Computed values

oxygen vacancy with incorporated fluorine near the interface between amorphous La2O3 and the amorphous SiO2 beneath it, 1.8 Å into the amorphous La2O3 from interface 1 by DFT-HSE06 (remark: one site in one model; a metastable level; includes a wider rearrangement of the stack; involves a charge at which the stack's own anions bond to each other; an unsure charge correction; this method missed its lab check) -> transition level above valence band of amorphous La2O3 (+3/+2) 1.99 eV
interstitial-type H defect near the boundary of non-crystalline La2O3 on non-crystalline HfO2, 0.1 Å into the amorphous La2O3 from interface 1, bonded to 1 O at charge +1, bonded to 1 Hf + 2 La at charge -1 by DFT-HSE06 (remark: one site in one model; this method missed its lab check) -> transition level above valence band of amorphous La2O3 (+1/-1) 3.11 eV, transition level below conduction band of amorphous La2O3 (+1/-1) 1.62 eV, transition level above valence band of amorphous HfO2 (+1/-1) 3.79 eV, transition level below conduction band of amorphous HfO2 (+1/-1) 1.76 eV